DFT results

ordered Hf0.5Ti0.5GeO4 in I-4; DFT-PBEsol; enthalpy of formation -2.49 eV atom⁻¹
Sn3Ge4C in P3m1, -1% uniaxial strain parallel to [0001]; DFT-r2SCAN; a 4.057 Å; lattice parameter c 13.39 Å; volumetric mass density 5.731 g/cm3; average nearest-neighbor distance 2.384 Å; d_min(C–first shell) 2.009 Å; maximum first-shell bond length around carbon 2.009 Å